Within DFT (PBEsol), As1 Cu2 (space group P4/nmm) is found to have a density of states within about 0.2 eV of the Fermi energy of 0.324 states/eV per atom.
NbMoRuCo (space group Pmmm) (+1% biaxial strain in the (100) plane) was studied in DFT (PBE), where its density of states within about 0.2 eV of the Fermi energy equals 1.047 states/eV per atom and its average vF equals 4.492 10⁵ m/s.
Within DFT (LDA), Ge1 V3 (space group Pm3̄n) (keeping the V₃Sn lattice) is found to have a density of states within about 0.2 eV of the Fermi energy of 1.590 states/eV per atom.
Within DFT (PBEsol), PdCuNiSn (space group F-43m) is found to have a density of states within about 0.2 eV of the Fermi energy of 0.492 states/eV per atom and an average vF of 7.123 10⁵ m/s.
RuAl2 (space group P-3m1) was studied in DFT (PBE), where its density of states within about 0.2 eV of the Fermi energy equals 0.616 states/eV per atom and its average vF equals 5.004 10⁵ m/s.
Within LAK, Fe2 Lu1 Si2 (space group I4/mmm) is found to have a density of states within about 0.2 eV of the Fermi energy of 0.808 states/eV per atom.
Cd1 Si3 Sr1 (space group I4mm) was studied in WC, where its density of states within about 0.2 eV of the Fermi energy equals 0.319 states/eV per atom.
Within DFT (LDA), Ni1 Sb2 Zn1 (space group P3̄m1) is found to have a density of states within about 0.2 eV of the Fermi energy of 0.412 states/eV per atom and an average vF of 5.856 10⁵ m/s.
Within DFT (PBE), C2 Hf2 N1 Zr1 (space group P3m1) (+2.4% equibiaxial strain in (0001)) is found to have a density of states within about 0.2 eV of the Fermi energy of 0.178 states/eV per atom, an E(ε) − E(0) of 23.13 meV/atom and an average in-plane stress (tensile positive) of 12.01 GPa.
Within DFT (r2SCAN), body-centered cubic K is found to have a density of states within about 0.2 eV of the Fermi energy of 0.702 states/eV per atom and an average vF of 8.991 10⁵ m/s.
orthorhombic PtSi (space group Pnma) (-3.6% biaxial strain in the (001) plane) was studied in DFT (PBE) (remark: doubtful: the k-mesh, or the interpolation on it, may be too coarse), where its density of states within about 0.2 eV of the Fermi energy equals 0.245 states/eV per atom.
Co1 Fe7 (space group P2/m) (-3% uniaxial strain parallel to [010]) was studied in DFT (r2SCAN), where its density of states within about 0.2 eV of the Fermi energy equals 0.523 states/eV per atom, its DOS spin polarization near EF equals -46.08 % and its maximum site-projected spin moment equals 2.648 μ_B.
Co1 Ni3 Si4 (space group R3) (+1% uniaxial strain parallel to [0001]) was studied in DFT (PBEsol), where its density of states within about 0.2 eV of the Fermi energy equals 0.281 states/eV per atom, its E(ε) − E(0) equals 0.805 meV/atom and its uniaxial stress (tension positive) equals 2.269 GPa.
Within DFT (PBE), Ni1 Ru1 Si4 (space group R3̄m) is found to have a density of states within about 0.2 eV of the Fermi energy of 0.356 states/eV per atom.
Within DFT (PBEsol), C1 In4 N3 (space group Pm3̄m) (keeping the Zr₄CN₃ lattice) is found to have a density of states within about 0.2 eV of the Fermi energy of 0.297 states/eV per atom, a VRH shear modulus G of 112.6 GPa, an E_Hill of 289.2 GPa, a stiffness matrix element C11 of 377.9 GPa, a stiffness matrix element C12 of 145.7 GPa and a stiffness matrix element C44 of 110.4 GPa.
Within DFT (LDA), hcp Zr is found to have a density of states within about 0.2 eV of the Fermi energy of 1.057 states/eV per atom.